DFT results

According to DFT-r2SCAN, Ni2TiIn (Fm-3m) has an imaginary part of the interband dielectric function at 0.5 eV of 39, an imaginary part of the interband dielectric function at 0.75 eV of 45, an imaginary part of the interband dielectric function at 1 eV of 24, an imaginary part of the interband dielectric function at 1.25 eV of 13, an imaginary part of the interband dielectric function at 1.5 eV of 13 and an imaginary part of the interband dielectric function at 2 eV of 21.
At the DFT-r2SCAN level, La₈YMg₂ (C2/m) shows a volume dependence of the magnetic moment, ∂ln m/∂ln V of 2.02 and a K of 26.7 GPa.
At the DFT-r2SCAN level, BaCu₅In₂ (Immm) shows a volume of 19.4 Å3/atom.
According to DFT-r2SCAN, TiNbGaN (P-6m2) has an imaginary part of the interband dielectric function at 0.5 eV of 26, an imaginary part of the interband dielectric function at 0.75 eV of 56, an imaginary part of the interband dielectric function at 1 eV of 35, an imaginary part of the interband dielectric function at 1.25 eV of 21, an imaginary part of the interband dielectric function at 1.5 eV of 17 and an imaginary part of the interband dielectric function at 2 eV of 20.
According to DFT-r2SCAN, alpha-BP₃N₆ has a theoretical direct band gap of 5.08 eV.
According to r2SCAN+U, Ba2Cu(AsO4)2 (P-1) has a formation energy from the elements of -2.11 eV per atom.
At the r2SCAN+U level, KTlCu₂F₆ (I422) shows a net spin moment of 0.00 μ_B/atom.
At the DFT-r2SCAN level, AlTa(PO₄)₂(SO₄) (Cc) shows a magnitude of the Ta quadrupole coupling constant of 1415 MHz, a highest zero-field quadrupole resonance frequency of the Ta nuclei of 294 MHz, an EFG Vzz (S) of -2.90 ×10²¹ V/m², a η of the EFG at S of 0.28, a magnitude of the S quadrupole coupling constant of 4.86 MHz and a highest zero-field quadrupole resonance frequency of the S nuclei of 2.46 MHz.
At the DFT-r2SCAN level, La2Hf2O5S2 (I4/mmm) shows an average Bader volume of La of 18.4 Å^3, an average Bader volume of Hf of 11.0 Å^3, an average Bader volume of O of 16.2 Å^3 and an average Bader volume of S of 25.5 Å^3.
At the r2SCAN+rVV10 level, K₂N₂Se (C2/c) shows an energy offset between the first and second valence bands of 0.00 eV.
At the DFT-r2SCAN level, Au14GaSb (Amm2) shows a 5d orbital population per Au atom (occupied states) of 9.7, an EF-referenced center of mass of the occupied Au 5d partial DOS of -4.38 eV, a 4s orbital population per Ga atom (occupied states) of 1.5, an EF-referenced center of mass of the occupied Ga 4s partial DOS of -6.30 eV, a 4p orbital population per Ga atom (occupied states) of 2.3 and an EF-referenced center of mass of the occupied Ga 4p partial DOS of -4.25 eV.
According to r2SCAN+rVV10, Ca₃BiSb (Pmmn) has a 5p orbital population per Sb atom (occupied states) of 5.0 and an occupied Sb 5p band center relative to the valence band maximum of -1.72 eV.
According to DFT-r2SCAN, Zr₂Au (C2/m) has a nearest-neighbour bond length d(Zr–Au) of 2.91 angstrom.
According to DFT-r2SCAN, LaPdAl11 (C2/m) has an average Bader volume of La of 22.5 Å^3, an average Bader volume of Pd of 27.3 Å^3 and an average Bader volume of Al of 16.1 Å^3.
At the DFT-r2SCAN level, Hf4C2SbS (P-6m2) shows a shear modulus of 89.4 GPa, an E of 228 GPa, a Poisson's ratio ν of 0.27, a calculated density of 11.5 g/cm^3, a K of 166 GPa and an A^U of 0.53.
According to DFT-HSE06, CuCdZnF₆ (P-31c) has a theoretical direct band gap of 4.44 eV.